{"formula": "Co2NiCu", "sg": "P2_1/m, No. 11", "case": "-3% axial strain in the [100] direction", "xc": "PBEsol", "net magnetic moment μ [Bohr magnetons per atom]": 0.93}
{"formula": "Cu2CdSiTe4", "sg": "Aem2, No. 39", "xc": "PBEsol", "remark": "doubtful: the gap is so narrow that the bands may be inverted", "orientationally averaged effective hole mass (harmonic average) [m0]": 0.096}
{"formula": "TiSSe", "sg": "Cm, No. 8", "xc": "rev-vdW-DF2", "cell volume per atom [Å3/atom]": 20.4}
{"formula": "BaRh2Sn", "sg": "R-3m, No. 166", "xc": "LDA+SOC", "cell volume per atom [Å3/atom]": 23.8}